DFT results

| Crystal | Case | Method | Remark | Electromechanical coupling coefficient k_t² [%] |
|---|---|---|---|---|
| wurtzite GaN with Ca on 8.33% of the cation sites and Si on 8.33% of the cation sites | stress-free, one quasi-random Ga40Ca4Si4N48 cell | r2SCAN+rVV10 | not checked against measurements | 1.9 |
| In-substituted wurtzite GaN (33.3% cation-site substitution) | (0001) film, equibiaxial strain 0%, one SQS realization, cell contents Ga32In16N48 | r²SCAN | not checked against measurements | 2.4 |
| Y-substituted wurtzite Al0.75Sc0.25N (8.33% cation-site substitution) | (0001) film, equibiaxial strain -2%, one SQS realization, cell contents Al32Sc12Y4N48 | LDA | the same calculation in r2SCAN+rVV10 missed its lab check | 13.4 |
| wurtzite Al0.75Sc0.25N with silicon substituted on 6.25% of cation sites and a compensating cation-vacancy concentration of 2.08% of cation sites | (0001) film, equibiaxial strain +2%, one SQS realization, cell contents Al32Sc12Si3N48 | LDA | the same calculation in r2SCAN+rVV10 missed its lab check | 33.7 |